DFT results

formula  space group  method  result
NbTaZnO6  Cm, no. 8  HSE06  computed energy band gap 4.13 eV
Ir4ThCsSi4  P4/mmm, no. 123  r²SCAN+rVV10  net magnetic moment μ 0.00 μB per atom